DFT results

HSE gives a substitutional Cd impurity at the Si site (Cd_{Si}) in 4H-carborundum in P6_3mc (at the h site of the Si sublattice in 4H, 0 charge state, total spin 1, near-Cs symmetry) an integrated spin density summed over all C sites of 1.76 electrons, an integrated spin density summed over all Cd sites of 0.15 electrons and an integrated spin density summed over all Si sites of 0.09 electrons.